HfO<sub>4</sub>Zr (#7), substitutional Al impurity at the Hf site paired with a substitutional Ta impurity at the Hf site, an ordered alloy / PBE0 (remark: some electrons of Al_Hf–Ta_Hf(-5) may be the host's own; Al_Hf–Ta_Hf(-5) may not be converged; some electrons of Ta_Hf(-4) may be the host's own) / binding energy E<sub>b</sub> (Al<sub>Hf</sub><sup>-</sup> + Ta<sub>Hf</sub><sup>4-</sup> -> (Al<sub>Hf</sub>-Ta<sub>Hf</sub>)<sup>5-</sup>, positive = bound) -0.21 eV
HfO2 (Pca21), Sr on Hf's site next to Ta on Hf's site / PBE0 (remark: the host may rearrange around Sr_Hf–Ta_Hf(+1)) / binding energy E<sub>b</sub> (Sr<sub>Hf</sub><sup>0</sup> + Ta<sub>Hf</sub><sup>+</sup> -> (Sr<sub>Hf</sub>-Ta<sub>Hf</sub>)<sup>+</sup>, positive = bound) 0.27 eV
baddeleyite (O<sub>2</sub>Zr), substitutional Ca impurity at the Zr site paired with a substitutional Sc impurity at the Zr site / PBE0 / binding energy E<sub>b</sub> (Ca<sub>Zr</sub><sup>2-</sup> + Sc<sub>Zr</sub><sup>-</sup> -> (Ca<sub>Zr</sub>-Sc<sub>Zr</sub>)<sup>3-</sup>, positive = bound) -0.29 eV
hexagonal BN, B antisite on the N site paired with a substitutional C impurity at the N site / hybrid DFT (HSE06) / binding energy E<sub>b</sub> (E<sub>F</sub> at midgap, positive = bound) 0.33 eV / binding energy E<sub>b</sub> (neutral defects, positive = bound) 0.68 eV
GaInO<sub>4</sub>Zn (#10), substitutional Li impurity at the Zn site paired with a missing In atom, an ordered alloy / PBE0 (remark: Li_Zn–v_In(0) can rearrange into a lower defect; the host may rearrange around Li_Zn–v_In(0); Li_Zn–v_In can rearrange into a lower defect; the host may rearrange around v_In(0)) / binding energy E<sub>b</sub> (Li<sub>Zn</sub><sup>0</sup> + V<sub>In</sub><sup>0</sup> -> (Li<sub>Zn</sub>-V<sub>In</sub>)<sup>0</sup>, positive = bound) 0.92 eV
InP, substitutional Se impurity at the P site paired with a missing P atom / hybrid DFT (HSE06) (remark: the host may rearrange around Se_P–v_P(0)) / binding energy E<sub>b</sub> (E<sub>F</sub> at the CBM, positive = bound) 0.46 eV / binding energy E<sub>b</sub> (neutral defects, positive = bound) 0.87 eV
rhombohedral LaAlO3 (R-3c), vacancy of Al next to interstitial H / PBE0 (remark: the host may rearrange around v_Al–H_i(0); the host may rearrange around v_Al(-1)) / binding energy E<sub>b</sub> (V<sub>Al</sub><sup>-</sup> + H<sub>i</sub><sup>+</sup> -> (V<sub>Al</sub>-H<sub>i</sub>)<sup>0</sup>, positive = bound) 2.11 eV
A-La<sub>2</sub>O<sub>3</sub>, missing La atom paired with a H interstitial / PBE0 / binding energy E<sub>b</sub> (V<sub>La</sub><sup>3-</sup> + H<sub>i</sub><sup>+</sup> -> (V<sub>La</sub>-H<sub>i</sub>)<sup>2-</sup>, positive = bound) 1.40 eV / binding energy E<sub>b</sub> (V<sub>La</sub><sup>3-</sup> + H<sub>i</sub><sup>-</sup> -> (V<sub>La</sub>-H<sub>i</sub>)<sup>4-</sup>, positive = bound) -0.18 eV
4H-CSi (#186), substitutional As impurity at the Si site paired with a missing Si atom / DFT (r2SCAN) (remark: As_Si–v_Si can rearrange into a lower defect; v_Si can rearrange into a lower defect) / binding energy E<sub>b</sub> (As<sub>Si</sub><sup>+</sup> + V<sub>Si</sub><sup>2-</sup> -> (As<sub>Si</sub>-V<sub>Si</sub>)<sup>-</sup>, positive = bound) 1.06 eV / binding energy E<sub>b</sub> (As<sub>Si</sub><sup>+</sup> + V<sub>Si</sub><sup>3-</sup> -> (As<sub>Si</sub>-V<sub>Si</sub>)<sup>2-</sup>, positive = bound) 1.44 eV
quartz (O<sub>2</sub>Si) (#154), substitutional N impurity at the O site paired with a Na interstitial / DFT (r2SCAN) / binding energy E<sub>b</sub> (N<sub>O</sub><sup>0</sup> + Na<sub>i</sub><sup>+</sup> -> (N<sub>O</sub>-Na<sub>i</sub>)<sup>+</sup>, positive = bound) 0.19 eV / binding energy E<sub>b</sub> (N<sub>O</sub><sup>-</sup> + Na<sub>i</sub><sup>+</sup> -> (N<sub>O</sub>-Na<sub>i</sub>)<sup>0</sup>, positive = bound) 1.36 eV
beta-Ga<sub>2</sub>O<sub>3</sub>, substitutional Al impurity at the Ga site paired with a substitutional Fe impurity at the Ga site / DFT (r2SCAN) / binding energy E<sub>b</sub> (Al<sub>Ga</sub><sup>0</sup> + Fe<sub>Ga</sub><sup>+</sup> -> (Al<sub>Ga</sub>-Fe<sub>Ga</sub>)<sup>+</sup>, positive = bound) -0.01 eV / binding energy E<sub>b</sub> (Al<sub>Ga</sub><sup>0</sup> + Fe<sub>Ga</sub><sup>0</sup> -> (Al<sub>Ga</sub>-Fe<sub>Ga</sub>)<sup>0</sup>, positive = bound) 0.02 eV / binding energy E<sub>b</sub> (Al<sub>Ga</sub><sup>0</sup> + Fe<sub>Ga</sub><sup>-</sup> -> (Al<sub>Ga</sub>-Fe<sub>Ga</sub>)<sup>-</sup>, positive = bound) 0.03 eV
MgO (Fm-3m), Ga on Mg's site next to a vacancy of O / PBE0 / binding energy E<sub>b</sub> (Ga<sub>Mg</sub><sup>+</sup> + V<sub>O</sub><sup>2+</sup> -> (Ga<sub>Mg</sub>-V<sub>O</sub>)<sup>3+</sup>, positive = bound) -0.74 eV / binding energy E<sub>b</sub> (Ga<sub>Mg</sub><sup>+</sup> + V<sub>O</sub><sup>+</sup> -> (Ga<sub>Mg</sub>-V<sub>O</sub>)<sup>2+</sup>, positive = bound) -0.29 eV / binding energy E<sub>b</sub> (Ga<sub>Mg</sub><sup>+</sup> + V<sub>O</sub><sup>0</sup> -> (Ga<sub>Mg</sub>-V<sub>O</sub>)<sup>+</sup>, positive = bound) 0.78 eV / binding energy E<sub>b</sub> (Ga<sub>Mg</sub><sup>0</sup> + V<sub>O</sub><sup>0</sup> -> (Ga<sub>Mg</sub>-V<sub>O</sub>)<sup>0</sup>, positive = bound) 1.18 eV / binding energy E<sub>b</sub> (Ga<sub>Mg</sub><sup>-</sup> + V<sub>O</sub><sup>0</sup> -> (Ga<sub>Mg</sub>-V<sub>O</sub>)<sup>-</sup>, positive = bound) 0.77 eV
AlN, substitutional Ca impurity at the Al site paired with a substitutional Li impurity at the Al site / hybrid DFT (HSE06) / binding energy E<sub>b</sub> (Ca<sub>Al</sub><sup>0</sup> + Li<sub>Al</sub><sup>0</sup> -> (Ca<sub>Al</sub>-Li<sub>Al</sub>)<sup>0</sup>, positive = bound) 1.17 eV / binding energy E<sub>b</sub> (Ca<sub>Al</sub><sup>-</sup> + Li<sub>Al</sub><sup>-</sup> -> (Ca<sub>Al</sub>-Li<sub>Al</sub>)<sup>2-</sup>, positive = bound) -0.02 eV / binding energy E<sub>b</sub> (Ca<sub>Al</sub><sup>-</sup> + Li<sub>Al</sub><sup>2-</sup> -> (Ca<sub>Al</sub>-Li<sub>Al</sub>)<sup>3-</sup>, positive = bound) -0.86 eV
cubic In<sub>2</sub>O<sub>3</sub>, substitutional W impurity at the In site paired with a H interstitial / hybrid DFT (HSE06) / binding energy E<sub>b</sub> (W<sub>In</sub><sup>3+</sup> + H<sub>i</sub><sup>+</sup> -> (W<sub>In</sub>-H<sub>i</sub>)<sup>4+</sup>, positive = bound) -0.89 eV / binding energy E<sub>b</sub> (W<sub>In</sub><sup>3+</sup> + H<sub>i</sub><sup>+</sup> + e⁻ -> (W<sub>In</sub>-H<sub>i</sub>)<sup>3+</sup>, positive = bound) -0.36 eV
GaN, substitutional Ge impurity at the Ga site paired with a substitutional Si impurity at the Ga site / hybrid DFT (HSE06) / binding energy E<sub>b</sub> (Ge<sub>Ga</sub><sup>+</sup> + Si<sub>Ga</sub><sup>+</sup> -> (Ge<sub>Ga</sub>-Si<sub>Ga</sub>)<sup>2+</sup>, positive = bound) -0.53 eV
alpha-Al<sub>2</sub>O<sub>3</sub>, substitutional C impurity at the Al site paired with a substitutional C impurity at the Al site / hybrid DFT (HSE06) (remark: the host may rearrange around C_Al–C_Al(0); C_Al–C_Al(0) may not be converged) / binding energy E<sub>b</sub> (E<sub>F</sub> at midgap, positive = bound) 3.94 eV / binding energy E<sub>b</sub> (neutral defects, positive = bound) 5.34 eV